Simulation summary

- AgKNa₂O₆Ti₂ in C2: SevenNet-0 (machine-learned potential) energy of formation -2.22 eV/atom